Computed values

Formula & Symmetry & Functional & Bulk modulus B [GPa] \\
\hline
YNbO4 & P21 & MACE-MPA-0 (machine-learned potential) & 129 \\
ZnHg8S3Te6 & P31m & PET-OMat-S (machine-learned potential) & 38 \\
Y2CSe & No. 166 & MACE-MPA-0 (machine-learned potential) & 101 \\
SnGeSi4 & No. 2 & PET-OMat-S (machine-learned potential) & 71 \\